DFT results

gaseous ZnCp, name: (cyclopentadienyl)zinc
functional: binary-encounter-Bethe (BEB) theory on Hartree-Fock orbitals with an ωB97M-V threshold
remark: not checked against measurements
kiz (Maxwellian, Te = 2 eV): 9.5e-16 m³/s
kiz (Maxwellian, Te = 3 eV): 5.3e-15 m³/s
kiz (Maxwellian, Te = 5 eV): 2.6e-14 m³/s
kiz (Maxwellian, Te = 10 eV): 1.1e-13 m³/s